α-aluminum(III) oxide, nearest-neighbor Mg_Al–Ga_Al pair, charge 0, spin 1/2, about C1 symmetry, nucleus: O with 2 Al at 1.84 to 1.95 Å and 1 Mg at 2.02 Å, with the most spin | DD-PBE0 on HSE06 geometries | isotropic hyperfine interaction with the oxygen-17 nucleus: -49.5 MHz | axial component of the ¹⁷O hyperfine tensor, (A∥ − A_iso)/2: -119 MHz | quadrupolar coupling constant χ of oxygen-17: -14.1 MHz | Voronoi atomic spin population ρ: 0.762 electrons
α-cristobalite SiO₂(101) surface with 4.9 single silanol groups/nm², reaction O-GaEt2* + NH2 → O-GaEt(CH2CH2)* + NH3 (hydrogen abstraction by a radical; following O-H* + GaEt3 → O-GaEt2* + C2H6; the grafted Ga is bonded to one O and one OH of the surface), cell area 1.63 nm² | HSE06-D3(BJ)//r2SCAN+rVV10 (remark: not checked against measurements) | ΔE_rxn (separated reactants → separated products): -0.53 eV | relative energy of the adsorbed product state before desorption (separated reactants = 0): -1.20 eV | E_des of the gas-phase product: 0.67 eV
the gas-phase dissociative electron attachment e⁻ + TeCl(OSiMe3) → Te(OSiMe3) + Cl⁻ | B2GP-PLYP-D3(BJ)//ωB97X-D3(BJ) (remark: not checked against measurements) | 0 K thermochemical threshold energy: -0.87 eV
the Wulff shape of β (C2/m) Ga2O3, with water at a chemical potential of -1.0 eV from a free molecule's energy at 0 K, built from the faces (-201), (001), (010), (100) | r2SCAN+rVV10 (remark: not checked against measurements) | (100) facet share of the total surface area: 23 % | (001) facet share of the total surface area: 29 % | (2̄01) facet share of the total surface area: 20 % | (010) facet share of the total surface area: 28 %
amorphous In-Ga-Zn-O (In:Ga:Zn = 1:2:1), Ga atom (with a share of the trapped electrons; neighbours O at 1.89, 1.94 and 1.95 Å; nearest metal In at 2.81 Å; 1.81 Å from the defect) at an O vacancy with one H 3.9 Å away (charge -1; as H on metal; the missing O was bonded to 1 In, 2 Ga and 1 Zn; the metals nearest to the vacant site are Ga at 1.8 Å, In at 2.0 Å, In at 2.2 Å, Zn at 2.5 Å and In at 3.2 Å) | DFT-r2SCAN (remark: such values missed their lab check; a learned potential made the glass; the structure isn't a minimum in HSE06; metals trap two of the electrons, and in HSE06 such forms are almost never as stable as charge +1) | C_Q(⁷¹Ga): -18.1 MHz | EFG asymmetry parameter η: 0.57
F-43m phase of GaP with Ge-for-P substitution at 6.25% of the P positions (doping level 1.5×10²¹ cm⁻³), periodically repeated neutral dopants, lattice constants fixed at the undoped r2SCAN values, no SOC | HSE06 on r2SCAN geometries (remark: this method missed its lab check) | computed bandgap shift of the undoped host with the same number of holes and a uniform compensating background: 0.012 eV | m*_opt (undoped host + jellium, same hole concentration): 0.475 m_0 | unscreened plasma energy of the undoped host at the same hole concentration with a jellium background: 2.12 eV
Si(110) surface with each topmost Si atom bonded to one H atom, etch step (*Si)(*SiH)2Si(OCH3) + HCl(g) → (*Si)(*SiH)SiCl(OCH3) + *SiH2 (HCl breaking the Si-Si chain bond), cell area 1.25 nm² | HSE06-D3(BJ)//r2SCAN+rVV10 (remark: not checked against measurements) | initial-state adsorption energy Ead (negative for binding): -0.25 eV | relative energy of the product (separated reactants = 0): 0.26 eV
chlorinated monoclinic HfO2(-111), with 2.3 terminal Cl and 6.9 bridging Cl per nm², one impact of a neutral 25 eV Ar atom, incident along the normal, aimed at a point 0.1 Å from the middle of the widest gap between the top atoms, on a line that passes 0.14 Å from O 0.6 Å below the top and 1.89 Å from Hf 0.1 Å below the top, slab at 0 K, at the moment of the greatest force on the projectile | r2SCAN molecular dynamics (remark: one trajectory, not a mean) | instantaneous force on the projectile: 20.7 eV/Å | projectile–O nearest-neighbor distance: 1.74 Å | signed depth of the projectile from the uppermost host atom (positive downward): -0.83 Å
amorphous In-Ga-Zn-O (In:Ga:Zn = 1:1:4), Ga atom (bonded to 4 O; 3.72 Å from the defect) at an O vacancy holding one H (charge -1; as H on metal; the missing O was bonded to 1 Ga and 2 Zn; nearest metals Ga at 1.6 Å, Zn at 1.7 Å, Zn at 2.3 Å, Zn at 3.1 Å and Zn at 3.2 Å) | HSE06 on r2SCAN geometries (remark: such values missed their lab check; a learned potential made the glass; metals trap two of the electrons, and in HSE06 such forms are almost never as stable as charge +1) | C_Q(⁷¹Ga): 12.2 MHz
homogeneous gas reaction in which InCl₃ and BBr₃ swap ligands to yield InBrCl₂ and BBr₂Cl | ωB97X-D3(BJ) | first reactant's reacting In–Cl bond length: 2.28 Å | BO_Mayer(In–Cl) of the reacting bond in reactant 1: 1.06 | q(In) (Hirshfeld, reactant 1): 0.67 e | second reactant's reacting B–Br bond length: 1.89 Å | B–Br Mayer bond order in the second reactant (reacting bond): 1.38 | charge on the boron centre in the second reactant by Hirshfeld partitioning: 0.09 e
In-Ga-O in the amorphous phase (In:Ga at. ratio 1:2), O atom (bonded to 1 In and 2 Ga; 3.51 Å from the defect) at interstitial H (charge -1; as a hydroxyl; nearest metals Ga at 2.4 Å, Ga at 2.5 Å, Ga at 2.8 Å, In at 2.9 Å and In at 3.2 Å) | DFT-r2SCAN (remark: such values missed their lab check; a learned potential made the glass; metals trap two of the electrons, and in HSE06 such forms are almost never as stable as charge +1; includes a lasting rearrangement of the glass) | nuclear quadrupole coupling constant C_Q of ¹⁷O: 4.46 MHz | EFG asymmetry parameter η: 0.25
Nb_Ru in a-Ru₅₀Ta₅₀, avg. over sites | DFT-r2SCAN (remark: this method missed its lab check; a learned potential made the glass; only 1 site gave a value; sites were chosen for an easy hop of the host's atom) | vacancy-hop activation energy relative to Ru self-diffusion (migration barrier difference minus binding energy): -0.52 eV
reaction SiH3Cl* → SiH2Cl* + H* on Si-terminated MnP-type RhSi(011) (axes b < a < c) precovered with 4.4 CH2CHCH2 per nm², supercell area of 1.58 nm² | rev-vdW-DF2 (remark: this method missed its lab check on clean surfaces' barriers; an adsorbed state may be short-lived; the layer rearranges into a higher form than its reference, and a lower one may exist; DFT didn't follow the whole path) | energy barrier for the surface reaction from the adsorbed initial state: 0.82 eV
single Ga atom adsorbed on clean orthorhombic NiSi(010) (Pnma axes, b shortest) | transition-state theory on r2SCAN+rVV10 (remark: this method missed its lab check on barriers; probably depends on the cell's size; the thin slab distorts; the surface is metastable, as it has a lower form) | site-to-site jump frequency per path along the second-easiest direction at 25 °C: 1.6e-05 s⁻¹ | site-to-site jump frequency per path along the second-easiest direction at 100 °C: 0.055 s⁻¹ | site-to-site jump frequency per path along the second-easiest direction at 250 °C: 590 s⁻¹ | site-to-site jump frequency per path along the second-easiest direction at 400 °C: 100000 s⁻¹
reaction Ti(cyclo[CCHCHCHCHCH])* → Ti* + cyclo[CCHCHCHCHCH]* on Si/Ti-terminated C54-TiSi2(131) (axes a < b < c) | rev-vdW-DF2 (remark: this method missed its lab check) | energy barrier for the surface reaction from the adsorbed initial state: 1.70 eV
amorphous In-Ga-Zn oxide (In:Ga:Zn = 10:1:1), Ga atom (bonded to 4 O; 3.60 Å from the defect) at interstitial H (charge -1; as H on metal; nearest metals In at 1.9 Å, In at 2.0 Å, Zn at 2.5 Å, In at 3.0 Å and In at 3.6 Å) | DFT-r2SCAN (remark: such values missed their lab check; a learned potential made the glass; usually not the lowest form at this charge) | C_Q(⁷¹Ga): -18.8 MHz | EFG asymmetry parameter η: 0.67